Calculated properties

- surface reaction cyclo[C(CCHO)CCHCHCH](ads) → cyclo[C(CCH)CCHCHCH](ads) + O(ads) on Rh(211): r²SCAN+rVV10//rev-vdW-DF2 (remark: not checked against measurements; the slab's lower magnetic state isn't used) reaction energy for separately adsorbed reactants and products -0.19 eV
- Hf (P63/mmc), N(i) migration: r²SCAN+rVV10 on rescaled r²SCAN geometries (remark: the same calculation in r2SCAN missed its lab check on diffusivities) activation barrier for 3D migration neglecting zero-point vibrational energy 2.86 eV, E_m for 3D diffusion (incl. r2SCAN ZPE) 2.85 eV
- surface step CHCHO* + O* → CCHO* + OH* on the (321) face of molybdenum: rev-vdW-DF2 C-H bond length in the transition state (breaking bond) 1.53 Å, forming H-O bond distance at the TS 1.25 Å, magnitude of the imaginary frequency at the transition state in the rigid-slab approximation 1465 cm^-1, net atomic Bader charges summed over the adsorbate in the transition state -2.30 e, ZPE(TS) − ZPE(reactant state) -0.15 eV
- amorphous Si3N4 with 4.3×10¹⁴ cm⁻² NH2 and 4.3×10¹⁴ cm⁻² NH, reaction N-H* + Hf(NO3)4 → N-Hf(NO3)3* + HNO3, simulation cell cross-section 1.16 nm²: rev-vdW-DF2//r²SCAN+rVV10 (remark: r2SCAN+rVV10 missed its lab check on barriers; crowded by its periodic images; its edge-sharing tetrahedra may be unusually reactive; one patch of a glass that a learned potential made; the slab has a lower form) transition-state energy relative to the adsorbed state 1.03 eV, E_TS relative to the separated reactants -0.56 eV